With PBEsol+DMFT, we obtain for SrNbNO2 (I4cm) a largest long-lived d-shell local moment in the paramagnetic state of 0.043 μ_B and a largest instantaneous d-shell magnetic moment of 1.455 μ_B. With optB88-vdW, we obtain for In-site Cd in antiperovskite Ni3InN (1 of 8 replaced) (remark: doubtful: it includes the strain energy of another functional's geometry) a substitution energy E_sub of -0.07 eV. With HISS+SOC, we obtain for RaCd2Sb2 (P-3m1) a theoretical VBM–CBM gap of 0.45 eV. With PBEsol, we obtain for a (11-20)-oriented Cr2SbTe6 surface (P-31m) (slab thickness = 7.0 Å) (remark: not the ground state) a surface energy σ of 0.53 J m-2. Calculations on a neutral vacancy on the P sublattice (site 2 of 3) in Ga6P3As2Sb (Pm) (24 atoms/cell) with HSE06 yield a theoretical electronic gap between occupied and empty levels of 0.000 eV. Calculations on Sc3RuPd2 (P4/mmm) with r2SCAN yield an E_form of -0.88 eV/atom. Calculations on Ge-site Sc (7-fold site) in Pt3Ge2 (Cmcm) (1 of 12 replaced) with optPBE-vdW (remark: doubtful: it includes the strain energy of another functional's geometry) yield a substitution energy E_sub of -1.32 eV. With r2SCAN, we obtain for the (010) surface of Ti2NbSn (Cmcm) (9.6 Å film) a D(E) averaged from about 0.2 eV below to about 0.2 eV above EF of 1.151 states/eV per atom. With SG4, we obtain for C-site B in HfNb3CN2 (C2) (1 of 5 replaced) (remark: doubtful: it includes the strain energy of another functional's geometry) a substitution energy E_sub of 0.59 eV. Calculations on ScIn2AlN4 (R3m) with PBEsol yield a c33 of 412.0 GPa, a c44 of 108.5 GPa, a Poisson's ratio (Voigt–Reuss–Hill average) of 0.257, a longitudinal wave velocity of the polycrystalline aggregate of 7.365 km/s, a speed of sound (shear waves, polycrystal) of 4.213 km/s and a Debye temperature (elastic) of 623.9 K. Calculations on a (010)-oriented PtSbSe surface (Pmn2_1) (slab thickness = 20.7 Å) with r2SCAN yield a mean nearest-neighbour distance of 2.574 Å, a slab thickness between the outermost nuclei of 20.23 Å and a minimum interatomic distance of 2.419 Å. Calculations on a neutral Au-on-Pt antisite defect in PtAu (P4/nmm) (36 atoms/cell) with r2SCAN yield a D(E) averaged from about 0.4 eV below to about 0.4 eV above EF of 0.743 states/eV per atom.